Sc2Zr4C3S3 [#15] by DFT-r2SCAN => mean Bader charge (Sc) 1.70 e, mean Bader charge (Zr) 1.86 e, mean Bader charge (C) -2.20 e, mean Bader charge (S) -1.41 e
ScCoNiSi2 [#119] by DFT-r2SCAN => wavelength (dip in reflectance) 520 nm, reflectance (dip in reflectance) 37 %
Sr2CaSiO [#123] by DFT-r2SCAN => mean Bader charge (Sr) 1.34 e, mean Bader charge (Ca) 1.37 e, mean Bader charge (Si) -2.50 e, mean Bader charge (O) -1.55 e
SrAu4Al8Si [#99] by DFT-r2SCAN => states at Fermi level with spin-orbit coupling 0.26 per eV per atom
Ba2Sr3In2 [C2/m] by DFT-r2SCAN => resistivity times mean free path along worst axis 108 ×10⁻¹⁶ Ω m², spin polarisation of current 68 %
Ca5Sn2P6 [#55] by r2SCAN shifted to the HSE06 gap => refractive index at 589 nm (along a) 3.54, refractive index at 589 nm (along b) 3.75, refractive index at 589 nm (along c) 3.52
PtAu2Sn4 [C2/m] by DFT-r2SCAN => electrons per atom (filled shells, Pt 5d) 9.0, band centre from the Fermi level (filled shells, Pt 5d) -3.85 eV, electrons per atom (filled shells, Au 5d) 9.6, band centre from the Fermi level (filled shells, Au 5d) -5.15 eV, electrons per atom (filled shells, Sn 5s) 1.6, band centre from the Fermi level (filled shells, Sn 5s) -7.20 eV
RbSb2O4(PO4) [#15] by DFT-r2SCAN => elastic constant (C11) 122 GPa, elastic constant (C12) 54.0 GPa, elastic constant (C13) 50.6 GPa, elastic constant (C22) 206 GPa, elastic constant (C23) 65.6 GPa, elastic constant (C33) 186 GPa
Cr2F5 [#15] by DFT-HSE06 => calculated least direct gap 2.63 eV
Rb2NaNpF6 [#12] by r2SCAN+U => volume 18.5 Å³ per atom
Hf3CoTe [#11] by DFT-r2SCAN => calculated band gap 0.00 eV
Li4CrSiO6 [C2] by r2SCAN+U => formation energy -2.48 eV per atom
Ca6PdBi2 [#189] by r2SCAN+rVV10 => magnetisation 0.030 T, spin polarisation at Fermi level -71 %
BaMg2F6 [#123] by DFT-r2SCAN => electrons per atom (filled shells, Ba 5p) 5.9, band centre from the valence band top (filled shells, Ba 5p) -8.34 eV, electrons per atom (filled shells, F 2p) 5.8, band centre from the valence band top (filled shells, F 2p) -1.26 eV
ordered Bi2Se0.5S2.5 [#12] by r2SCAN+rVV10 => shear modulus 19.6 GPa, Young's modulus 49.0 GPa, Poisson ratio 0.25, density 6.36 g/cm³, hydrostatic bulk modulus 26.4 GPa, universal anisotropy index 2.9
Sc3MgN [#12] by DFT-r2SCAN => mean Bader basin volume (Sc) 17.2 Å³, mean Bader basin volume (Mg) 28.2 Å³, mean Bader basin volume (N) 15.1 Å³